Simulation summary

1. cerium-doped wurtzite ZnO (4.17% of the cation sites) with 4.17% compensating cation vacancies, stress-free, single Zn₄₄Ce₂O₄₈ special quasirandom structure, lowest-barrier path found without constraints for polarization reversal in 48 formula units: DFT-PBEsol (remark: not checked against measurements) switching barrier 53.1 meV per formula unit
2. polar orthorhombic (Pca21) ZrO2 with Sc on 3.12% of the cation sites and Cl on 1.56% of the anion sites, stress-free, one quasi-random Zr31ScO63Cl cell, uniform polarization reversal with oxygen crossing the cation planes, through Pbcm: DFT (LDA) (remark: not checked against measurements) switching barrier 116.6 meV per formula unit, energy of the reversed state relative to the start, with the dopants left in place 0.0 meV per formula unit, spontaneous polarization (half the charge switched along c) 63.6 μC/cm²
3. HfO₂ (Pca2₁) doped with Sn at 6.25% of the cation sublattice, (111) film, in-plane biaxial strain +2%, a single quasi-random Hf₃₀Sn₂O₆₄ configuration, best (lowest) unconstrained path found for reversing P in 32 f.u.: HSE06 on r2SCAN+rVV10 geometries (remark: not checked against measurements) switching barrier 51.5 meV per formula unit
4. AlN (wurtzite), Ca content 8.33% and Hf content 8.33% of cation sites, (0001) film, in-plane biaxial strain +2%, a single quasi-random Al₄₀Ca₄Hf₄N₄₈ configuration, best (lowest) unconstrained path found for reversing P in 48 f.u.: DFT-PBEsol (remark: not checked against measurements) switching barrier 60.3 meV per formula unit
5. polar orthorhombic (space group No. 29) Hf₀.₅Zr₀.₅O₂ co-substituted with La (6.25% of cation sites) and Ce (3.12% of cation sites) plus compensating O-site vacancies (1.56% of O sites), stress-free, single Zr₁₅Hf₁₄La₂CeO₆₃ special quasirandom structure, collective polarization reversal through the nonpolar tetragonal intermediate: DFT-r2SCAN (remark: not checked against measurements; the tetragonal structure is distorted) switching barrier 48.6 meV per formula unit, energy of the reversed state relative to the start, with the dopants left in place 32.6 meV per formula unit, spontaneous polarization (half the charge switched along c) 43.5 μC/cm²
6. Hf₀.₅Zr₀.₅O₂:Ba (Pca2₁, 3.12% cation-site substitution, 1.56% of O sites vacant for charge balance), biaxially strained (+2%) (111) film, single Zr₁₆Hf₁₅BaO₆₃ SQS, coherent polarization reversal by exchange of the polar and nonpolar spacer layers: DFT-PBEsol (remark: not checked against measurements; another path to the same state is lower) switching barrier 67.9 meV per formula unit
7. wurtzite AlN with Be on 12.5% of the cation sites and Sn on 12.5% of the cation sites, stress-free, one quasi-random Al36Be6Sn6N48 cell, uniform polarization reversal through the layered hexagonal structure: DFT (LDA) (remark: not checked against measurements) switching barrier 250.6 meV per formula unit, energy of the reversed state relative to the start, with the dopants left in place -2.4 meV per formula unit, spontaneous polarization (half the charge switched along c) 134.7 μC/cm²
8. indium-doped wurtzite Zn₀.₆₇Mg₀.₃₃O (4.17% of the cation sites) with 2.08% compensating cation vacancies, stress-free, single Zn₂₉Mg₁₆In₂O₄₈ special quasirandom structure, lowest-barrier path found without constraints for polarization reversal in 48 formula units: HSE06 on r2SCAN+rVV10 geometries (remark: not checked against measurements) switching barrier 39.2 meV per formula unit